Computed values

When Cs₂AgI (R3m) is calculated with MACE-MPA-0 (machine-learned potential), the frequency of the lowest Γ-point optical mode (negative values denote imaginary frequencies) is 34.70 1/cm.